Computed values

## (111) chalcopyrite ZnSnN₂ surface
GGA-PBEsol results
E_surf: 1.82 J/m2

## Cu6B12O25 (space group P1)
r2SCAN+U results
ρ_calc: 3.94 g cm⁻³
energy relative to competing phases: 60 meV/atom

## rhombohedral Rb₁₃Fe₁₇O₃₂ (space group R3, No. 146)
r2SCAN+U results
ΔH_f: -1.72 eV per atom

## orthorhombic CrRu₆Ga₄Al (space group Immm, No. 71)
r²SCAN results
maximum atomic magnetic moment μ_max: 2.48 μB
saturation magnetization: 0.07 T
abs(P(E_F)): 37 %
energetic preference for ferromagnetism over the lowest-lying alternative ordering: 12 meV per magnetic atom

## rhombohedral Ti₆FeC₇ (space group R3̄, No. 148)
r²SCAN results
maximum atomic magnetic moment μ_max: 2.15 μB
saturation magnetization: 0.00 T
abs(P(E_F)): 0.00 %
energetic preference for ferromagnetism over the lowest-lying alternative ordering: -43 meV per magnetic atom

## CdZn4O5 (space group I4/mmm)
r²SCAN results
net spin moment: 0.00 Bohr magnetons per atom

## hexagonal Hf₂MoMn₃ (space group P6₃/mmc, No. 194)
r²SCAN results
V/N: 16.1 Å³ per atom

## orthorhombic MgBeH₄ (space group Pnma, No. 62)
r²SCAN results
ρ_calc: 1.05 g cm⁻³
energy relative to competing phases: 26 meV/atom
energy of cohesion: 2.63 eV per atom

## Ti2CrZnAl4 (space group P4/mmm)
GGA-PBEsol results
K_0: 128 GPa

## Y2Si (space group P-62m)
r²SCAN results
computed E_gap: 0.00 eV

## trigonal Nb₃Pd₄C₃ (space group P3, No. 143)
r²SCAN results
ρ_calc: 9.55 g cm⁻³
energy relative to competing phases: 160 meV/atom
energy of cohesion: 6.15 eV per atom
Fermi-level density of states: 0.53 per eV per atom

## cubic ZrTi₂Nb (space group Fm3̄m, No. 225)
r²SCAN results
V/N: 19.2 Å³ per atom

## monoclinic NiCoTe₃ (space group C2/m, No. 12), no spin
r2SCAN+rVV10 results
ρ_calc: 7.58 g cm⁻³
energy of cohesion: 3.69 eV per atom
Fermi-level density of states: 0.437 per eV per atom

## monoclinic Sb₃Te₅ (space group C2/m, No. 12)
r2SCAN+rVV10 results
V/N: 33.0 Å³ per atom

## tetragonal MgCoPt₂ (space group P4/mmm, No. 123)
GGA-PBEsol results
ΔH_f: -0.40 eV per atom

## orthorhombic Cr₄AlB₄ (space group Immm, No. 71)
r²SCAN results
V/N: 8.8 Å³ per atom

## trigonal TcCo₂Ru (space group P3m1, No. 156)
r²SCAN results
V/N: 12.6 Å³ per atom

## orthorhombic YAg₃PdO₄ (space group Cmce, No. 64)
HSE results
computed minimum vertical gap between the valence and conduction bands: 1.59 eV
ρ_calc: 7.34 g cm⁻³

## (102) orthorhombic Ba₂Tc₃O₈ surface (space group Cmmm, No. 65)
r²SCAN results
E_surf: 1.44 J/m2

## Mg4Ti3VN8 (space group R-3m), double counting: fixed, bands: r2scan, kelvin: 600
r2SCAN+DMFT at 600 K with a fixed double counting, paramagnetic results
DMFT bandgap E_g in the PM phase: 0.0 eV
largest long-lived local moment of the paramagnet along a single axis from dynamical mean-field theory: 0.62 μB
largest equal-time local moment along one axis in DMFT: 1.68 μB

## triclinic VGaSi₂ (space group P1̄, No. 2)
r²SCAN results
ρ_calc: 5.09 g cm⁻³
energy relative to competing phases: 60 meV/atom
energy of cohesion: 4.50 eV per atom
Fermi-level density of states: 0.49 per eV per atom

## BaHfSe3 (space group Pnma)
r2SCAN+rVV10 results
G-modulus: 30 GPa
Young's modulus: 75 GPa

## rhombohedral Sr₂NiO₄ (space group R32, No. 155)
r2SCAN+U results
maximum atomic magnetic moment μ_max: 1.60 μB
saturation magnetization: 0.00 T
abs(P(E_F)): 100 %
energetic preference for ferromagnetism over the lowest-lying alternative ordering: 12 meV per magnetic atom

## Y4RuPt6Ge6 (space group Im-3m)
r²SCAN results
net spin moment: 0.00 Bohr magnetons per atom